Computed values

| Compound | Symmetry | System | Theory | Calculated bandgap energy [eV] | measured |
|---|---|---|---|---|---|
| CoGaLa₂Sb | P4/mmm | - | r2SCAN | 0.00 | - |
| AgAs₂CdLa | P3m1 | - | PBEsol+D3(BJ) | 0.37 | - |
| AgIn₃ | P4/mmm | - | HSEsol+SOC | 0.00 | - |
| Hf₂S | P6₃/mmc | +1.5% isotropic strain within the (0001) plane | HSE06 | 0.00 | - |
| ScSeCl | Pmmn | - | HSE06+D3 | 2.38 | - |
| wurtzite CdS | P6₃mc | - | PBEsol0 | 2.47 | band gap = 2.4 eV (295 K) |
| Hg₄Se₂Te₃Zn | Imm2 | - | AM05+U | 0.00 | - |
| wurtzite BeO | P6₃mc | - | HLE17 | 8.71 | band gap = 10.6 eV |
| AlTe | F-43m | - | rev-vdW-DF2 | 0.00 | - |
| CoNi₂Pd | R3m | -1.2% isotropic strain within the (0001) plane | PBEsol | 0.00 | - |
| Al₂In₂P₃Sb | R3m | +2% isotropic strain within the (11-20) plane | HISS | 1.25 | - |
| BeSe₄Zn₃ | P-4m2 | - | HSE06 | 2.89 | - |